monoclinic IrTaO4 [P2_1/c, monoclinic]
functional: HSE06
volume: 11 Å³/atom

Cd3GeTe4 [P-43m]
functional: r2SCAN
magnetic moment: 0.0 μB/atom

monoclinic SrLa2IrO6 [P2_1/c, monoclinic]
functional: HSE06
calculated least direct gap: 1.62 eV

tetragonal AgPdO2 [I4_1/amd, tetragonal]
functional: r2SCAN
remark: the magnetic order is undecided
magnetic moment: 0.0 μB/atom

La4Mg3O9 [Cmc21], Ca on La's site
functional: the study of a defect (r²SCAN, against HSE06's band edges, with one trapped carrier's self-interaction removed)
defect's formation energy in mid-gap, under the growth that favours it: -0.22 eV

tetragonal copper(II) metaarsenite [P4_2/mbc, tetragonal], (210) face
functional: r²SCAN+U+rVV10
surface energy: 0.4 J/m2

cubic ordered K0.5Li0.5Ba0.5Ca0.5H3 [F-43m, cubic]
functional: r2SCAN
volume: 15 Å³/atom

Co5Ni2Sn6Sb [P6/mmm]
functional: r2SCAN
formation energy: 0.0 eV/atom

tetragonal AlS2 [P-4m2, tetragonal]
functional: optB86b-vdW
formation energy: -0.7 eV/atom

monoclinic zinc metaphosphate [C2/c, monoclinic]
functional: HSE06
calculated band gap: 6.8 eV

monoclinic Ca3MgCdO5 [Cm, monoclinic]
functional: r2SCAN
calculated band gap: 3.2 eV

monoclinic LaYTi2S6 [P2_1/m, monoclinic]
functional: r2SCAN
largest atomic moment: 0.75 μB
magnetisation: 0.00 T
lead of parallel spins over the best other order: -12 meV per magnetic atom

Ba4ZnO5 [Imm2]
functional: r2SCAN
energy above competing phases: 81 meV/atom

orthorhombic Tb3Ir2Ge3 [Cmcm, orthorhombic]
functional: r2SCAN
formation energy: -1.0 eV/atom

Pd5Tl3 [Cmcm]
functional: r2SCAN
volume: 18 Å³/atom

orthorhombic trilithium tantalate [Pmn2_1, orthorhombic], (110) face
functional: r2SCAN
surface energy: 0.6 J/m2

tetragonal Li2ThGe2 [P4/nmm, tetragonal]
functional: r2SCAN
calculated band gap: 0.0 eV

tetragonal Rb11SbTe4 [I4/m, tetragonal]
functional: HSE06+D3
calculated band gap: 1.4 eV

RhAl [P213], (110) surface
functional: r2SCAN
work function: 4.5 eV

Gd2Hf2O7 [Fd-3m], (111) surface
functional: r2SCAN
remark: may be polar
surface energy: 1.6 J/m2

rhombohedral NaTa7Sn2C6 [R3m, rhombohedral], helium in an interstitial position (He_i)
functional: r2SCAN
binding energy of one added He atom: -0.91 eV
volume that one added He atom takes up: 3.0 Å³
change of the cell's net moment with one He atom added: 0.00 μB

tetragonal Ti4ON [I4_1md, tetragonal]
functional: HSE06
calculated band gap: 0.0 eV

NaAlS2 [I-42d]
functional: r2SCAN
shear modulus: 14 GPa
Young's modulus: 38 GPa

β-MgMoO4 [C2/m]
functional: r²SCAN+rVV10
density: 3.85 g/cm³
energy above competing phases: 18 meV/atom
cohesive energy: 5.71 eV/atom

rhombohedral InSbTe2 [R-3m, rhombohedral]
functional: r²SCAN+rVV10
formation energy: -0.2 eV/atom

tetragonal ordered Mg0.2Hg0.8S [I-4m2, tetragonal]
functional: HSE06 with spin-orbit coupling where it matters, averaged at 300 K, over all directions
mean hole mass in HSE06: 1.14 mₑ

Ag18AuHg3In6 [C2/m]
functional: r2SCAN
volume: 19 Å³/atom

trigonal Al2Cr4O9 [P-3c1, trigonal]
functional: HSE06
calculated band gap: 4.8 eV

rhombohedral tristrontium diarsenate [R-3m, rhombohedral]
functional: HSE06 with spin-orbit coupling where it matters, over all directions
electron effective mass: 0.41 m_e

tetragonal Ba2Sc8Ir5Cu3 [I4/mmm, tetragonal]
functional: PBEsol
calculated band gap: 0.0 eV

CsZr8W60Bi8 [P4/mmm]
functional: r²SCAN+rVV10
volume: 19 Å³/atom

cubic ordered ScSb0.25As0.75 [Pm-3m, cubic]
functional: r²SCAN+rVV10
density: 5.06 g/cm³
energy above competing phases: 54 meV/atom
cohesive energy: 5.04 eV/atom
states at Fermi level: 0.12 per eV per atom